An Os dopant on an In site in bixbyite indium sesquioxide (Ia3̄) (charge +1, spin 1, on the In site with 6 O at a mean 2.18 Å, about Ci symmetry, nucleus: In with 6 O at 2.12 to 2.22 Å, 3.83 Å from the atom with the most spin, mean of 4 alike) was studied in r2SCAN on HSE06 geometries (remark: rough, as it's sensitive to the k-mesh; the isotropic part lacks core polarization), where its ¹¹⁵In isotropic hyperfine constant equals 12.6 MHz and its axial component of the ¹¹⁵In hyperfine tensor, (A∥ − a_iso)/2 equals 0.57 MHz.